{"formula": "Na3H5Se4O16", "sg": "P-1", "xc": "DFT (r2SCAN)", "electronic contribution to the dielectric constant from r2SCAN": 2.42}
{"formula": "NaCa4Ag2Te6", "sg": "#164", "case": "(01-12)-oriented surface", "xc": "DFT (r2SCAN)", "E_surf [J m⁻²]": 0.38}
{"formula": "CaY4N4", "sg": "#10", "xc": "DFT (r2SCAN)", "atomic volume [Å3/atom]": 16.9}
{"formula": "BaZnAlF7", "sg": "C2/c", "xc": "DFT (r2SCAN)", "shear modulus G [GPa]": 28, "Young's modulus E [GPa]": 71}
{"formula": "Ba5SrMg2Si4O16", "sg": "#5", "xc": "a fit to the RPA's screening (on r²SCAN's bands)", "range-separation parameter μ [Å⁻¹]": 1.41}
{"formula": "Ca3Sc4O9", "sg": "C2/m", "xc": "hybrid DFT (HSE06)", "calculated minimum direct energy gap [eV]": 4.74}
{"formula": "NaBr", "sg": "F-43m", "case": "(211) surface", "measured": "NaBr (Fm-3m): surface energy 0.178 J/m² ((001) face, extrapolated to 0 K, cleavage or contact angle)", "xc": "r²SCAN+rVV10", "E_surf [J m⁻²]": 0.26}
{"formula": "Na2Sr3O4", "sg": "#166", "xc": "r²SCAN+rVV10", "atomic volume [Å3/atom]": 15.8}
{"formula": "Li2ThO3", "sg": "#65", "xc": "DFT (r2SCAN)", "atomic volume [Å3/atom]": 13.6}
{"formula": "HfZnGa5P7", "sg": "#21", "case": "(041)-oriented surface", "xc": "DFT (r2SCAN)", "remark": "may be polar", "E_surf [J m⁻²]": 1.01}
{"formula": "HgZn2GaAsSe3", "sg": "#25", "xc": "r²SCAN+rVV10", "atomic volume [Å3/atom]": 23.9}
{"formula": "CuAlCl4", "sg": "Pbca", "xc": "derived from HSE06+D3, and from the study of self-trapping (r²SCAN+rVV10, with the carrier's self-interaction removed), with any spin-orbit correction", "calculated band gap (including any spin-orbit correction) minus the self-trapped hole level depth [eV]": 3.96}
{"formula": "LiSi6N4", "sg": "#9", "xc": "DFT (r2SCAN)", "shear modulus G [GPa]": 93, "Young's modulus E [GPa]": 225}
{"formula": "BaV(PO4)2", "sg": "#12", "xc": "HSE06, on the structure from r²SCAN+U", "ion-clamped dielectric constant": 3.28}
{"formula": "Sr2SF2", "sg": "#164", "case": "(10-12)-oriented surface", "xc": "r²SCAN+rVV10", "semilocal EA [eV]": 1.23, "ionisation energy I at the semilocal level [eV]": 4.83}
{"formula": "Ag2ScAlSi4O12", "sg": "#5", "case": "neutral vacancy on the oxygen sublattice, O-rich limit", "xc": "hybrid DFT (HSE06)", "formation enthalpy [eV]": 4.97}
{"formula": "Co2TcO4(OH)3", "sg": "#148", "xc": "r²SCAN+U+rVV10", "shear modulus G [GPa]": 16, "Young's modulus E [GPa]": 43}
{"formula": "UNi2P2", "sg": "#139", "xc": "DFT (r2SCAN)", "B_0 [GPa]": 134}
{"formula": "SeS2", "sg": "C2", "xc": "hybrid DFT (HSE06)", "calculated minimum direct energy gap [eV]": 2.71}
{"formula": "TaNb2O6", "sg": "#136", "xc": "DFT (PBEsol)", "magnetic moment per atom [μB/atom]": 0.00}
{"formula": "gadolinium arsenate", "sg": "#141", "case": "ion: H, by: interstitial, directions: 1", "xc": "a search for hops corrected in HSE06 (with a learned potential, which alone relaxed some or all structures)", "HSE06-calculated migration energy E_m of H_i along the easiest route [eV]": 0.23}
{"formula": "Fe5SiN6", "sg": "#5", "xc": "DFT (r2SCAN)", "shear modulus G [GPa]": 73, "Young's modulus E [GPa]": 192}
{"formula": "CsGaTi2O6", "sg": "#71", "xc": "G0W0@r²SCAN", "calculated G0W0 band gap [eV]": 5.29}
{"formula": "K3Co2TaN4", "sg": "#2", "xc": "DFT (PBEsol)", "shear modulus G [GPa]": 16, "Young's modulus E [GPa]": 43}
{"formula": "Nb18N19", "sg": "#25", "xc": "DFT (r2SCAN)", "calculated energy band gap [eV]": 0.00}
{"formula": "Y2NiRhBi2", "sg": "#115", "case": "(113)-oriented surface, NSP calculation", "xc": "DFT (r2SCAN)", "WF [eV]": 3.73}
{"formula": "MgBe2Al2N4", "sg": "P-3m1", "xc": "DFT (r2SCAN)", "calculated minimum direct energy gap [eV]": 3.40}
{"formula": "NaGaSe2", "sg": "#140", "xc": "DFT (r2SCAN)", "atomic volume [Å3/atom]": 23.2}
{"formula": "Ti7Rh10Ga3", "sg": "#8", "xc": "DFT (r2SCAN)", "density [g/cm³]": 9.13, "E_coh per atom [eV per atom]": 5.64, "D(E_F) [per eV per atom]": 0.652}
{"formula": "Cs2NaTlF6", "sg": "#225", "case": "(110)-oriented surface", "xc": "r²SCAN+rVV10", "E_surf [J m⁻²]": 0.50}
{"formula": "Hf2GeO5", "sg": "#14", "xc": "hybrid DFT (HSE06)", "magnetic moment per atom [μB/atom]": 0.00}
{"formula": "Rb4La4Ta7ReO28", "sg": "Cm", "case": "(11-1) surface", "xc": "DFT (r2SCAN)", "E_surf [J m⁻²]": 0.83}